Calculated properties

compound, space group, system, method, remark, result
zircon-type lutetium orthovanadate, -, -1.2% uniaxial strain along [001], PET-MAD-S 1.6 (machine-learned potential), -, E_strained − E_unstrained 1.510 meV/atom; uniaxial stress (tension positive) -3.190 GPa
MnFe₂Rh, No. 139, -, DFT (PBEsol), doubtful, calculated bandgap 0.00 eV
ZnSiN2, R3m, -, DFT (r2SCAN), -, heat of formation -0.64 eV per atom
LiAgAl₂Se₄, No. 121, -, DFT (PBEsol), -, average electron effective mass 0.19 m₀